HSE06 hybrid DFT gives a complex of Hf-site W and Hf-site Y (W_Hf–Y_Hf) in monoclinic HfO₂ (charge 0, spin 1/2, about C1 symmetry, nucleus: Y with 7 O at 2.16 to 2.35 Å, part of the defect, 3.31 Å from the atom with the most spin) (remark: hardly checked against measurements for such a metal; the isotropic part lacks core polarization) a smallest-magnitude principal value of the ⁸⁹Y hyperfine tensor of -3.62 MHz, a ⁸⁹Y principal hyperfine coupling constant (intermediate in magnitude) of -3.80 MHz and a ⁸⁹Y hyperfine A-tensor eigenvalue of largest magnitude of -4.71 MHz.